| crystal | system | method | remark | total energy gain from adding 4 free H atoms, charge state +1 throughout [eV] |
|---|---|---|---|---|
| V_Si with 4 H atoms added, near the interface of Si3N4 on Si(001) | 3.8 Å into the Si from interface 1 | r²SCAN | one site in one model; not checked against measurements | 11.50 |